Within HSE12s, the Sn$_\text{Al}$ defect (5-fold site) in Al$_{3}$Zn$_{4}$AuLa$_{2}$ (P$\bar{4}$m2) (1 out of 12) is found to have an electronic DOS in a window of about ±0.4 eV centered on the Fermi energy of 0.388 states/eV per atom.